{"compound": "CrSeBr", "space_group": "P3m1", "system": "sheet, 2 layers", "method": "HSEsol", "net moment [μB/atom]": 1.0}